r²SCAN predicts that CaLaCrTiO₆ in #8 has a calculated density of 5.43 g/cc, a formation energy with respect to competing phases of 5 meV per atom and a cohesive energy E_c of 6.43 eV per atom.
r²SCAN predicts that AgCuHgGeS₄ in #82 has a calculated density of 5.55 g/cc, a formation energy with respect to competing phases of 6 meV per atom and a cohesive energy E_c of 3.20 eV per atom.
r²SCAN predicts that LaFe₄Al₈ in #139 has a calculated density of 4.83 g/cc, a formation energy with respect to competing phases of -10 meV per atom, a cohesive energy E_c of 4.28 eV per atom and a density of states at the Fermi level of 0.49 per eV per atom.
r²SCAN predicts that TlCuZrS3 in Cmcm has a calculated density of 5.81 g/cc, a formation energy with respect to competing phases of -29 meV per atom and a cohesive energy E_c of 4.59 eV per atom.
rev-vdW-DF2 predicts that Sb4O5Br2 in P21/c has a calculated density of 5.20 g/cc and a formation energy with respect to competing phases of -6 meV per atom.
r²SCAN gives Hf₆NiSn₂ in #189 a calculated density of 12.23 g/cc, a formation energy with respect to competing phases of -44 meV per atom, a cohesive energy E_c of 5.90 eV per atom and a density of states at the Fermi level of 0.63 per eV per atom.
r²SCAN predicts that YSc₄Se₆ in #63 has a calculated density of 5.08 g/cc, a formation energy with respect to competing phases of 31 meV per atom, a cohesive energy E_c of 5.17 eV per atom and a density of states at the Fermi level of 0.38 per eV per atom.
r²SCAN+U gives MnCr2O8 in Pnnm a calculated density of 3.22 g/cc and a formation energy with respect to competing phases of 26 meV per atom.
r²SCAN predicts that Sr2CuGa3 in Fmmm has a calculated density of 5.02 g/cc, a formation energy with respect to competing phases of 48 meV per atom, a cohesive energy E_c of 3.10 eV per atom and a density of states at the Fermi level of 0.40 per eV per atom.
r²SCAN+rVV10 predicts that Ba₂LaPt in #129 has a calculated density of 5.62 g/cc, a formation energy with respect to competing phases of 22 meV per atom, a cohesive energy E_c of 4.30 eV per atom and a density of states at the Fermi level of 0.54 per eV per atom.
r²SCAN predicts that Ba3ZnTa2O9 in P-3m1 has a calculated density of 7.91 g/cc, a formation energy with respect to competing phases of -46 meV per atom and a cohesive energy E_c of 6.35 eV per atom. In the lab, Ba3ZnTa2O9 (P-3m1) shows a density of 7.92 g/cm³ (1:2 ordered hexagonal perovskite, theoretical density from lattice parameters).
r²SCAN gives Ni₈Rh₃ in #12 a calculated density of 10.12 g/cc, a formation energy with respect to competing phases of 21 meV per atom, a cohesive energy E_c of 4.85 eV per atom and a density of states at the Fermi level of 1.03 per eV per atom.